Simulation summary

* ordered Al0.5In0.5P in P-4m2, tetragonal: r2SCAN+rVV10 (remark: doubtful: it includes the strain energy of another functional's geometry) mixing energy relative to InP and AlP in the F-43m structure 12.78 meV/atom